According to vdW-DF3-opt2, Sc3GeO (Pm-3m) has a frequency of the lowest Γ-point optical mode (negative values denote imaginary frequencies) of 130.2 1/cm.